## CoRu3Nb2 [R-3m], lattice parameters set to Nb2Fe3Co values
r²SCAN results
remark: without LO-TO splitting
highest zone-center phonon: 374 cm⁻¹